α-Al2O3 in R-3c, N on O's site next to N on O's site, charge +2, spin 1, about C1 symmetry, nucleus: Al with 4 O at 1.74 to 2.08 Å and 2 N at 1.94 to 2.08 Å, 1.94 Å from the atom with the most spin by PBEsol on HSE06 geometries (remark: the isotropic part lacks core polarization) → ²⁷Al isotropic hyperfine coupling constant 3.32 MHz, ²⁷Al dipolar hyperfine coupling b (A∥ = a_iso + 2b) 2.71 MHz
2H-aluminum nitride, O–vacancy complex (O_N–Vac_Al), charge 0, spin 1, about Cs symmetry, nucleus: Al with 4 N at 1.88 to 1.89 Å, 1.88 Å from the atom with the most spin, mean of 2 alike by PBEsol on HSE06 geometries (remark: the isotropic part lacks core polarization) → ²⁷Al isotropic hyperfine coupling constant -9.40 MHz, ²⁷Al dipolar hyperfine coupling b (A∥ = a_iso + 2b) 0.67 MHz
α-quartz silica, Al–C complex (Al_Si–C_Si), charge +1, spin 1, about C1 symmetry, nucleus: Al with 4 O at 1.68 to 1.81 Å, part of the defect, 3.56 Å from the atom with the most spin by r²SCAN on HSE06 geometries (remark: the isotropic part lacks core polarization) → ²⁷Al isotropic hyperfine coupling constant -13.7 MHz, ²⁷Al dipolar hyperfine coupling b (A∥ = a_iso + 2b) -0.24 MHz
rutile titanium dioxide in P42/mnm, Al replacing Ti, charge 0, spin 1/2, about C1 symmetry, nucleus: Al with 6 O at 1.87 to 1.95 Å, part of the defect, 1.95 Å from the atom with the most spin by DD-PBE0 on HSE06 geometries (remark: the isotropic part lacks core polarization) → ²⁷Al isotropic hyperfine coupling constant -18.0 MHz, ²⁷Al dipolar hyperfine coupling b (A∥ = a_iso + 2b) 1.02 MHz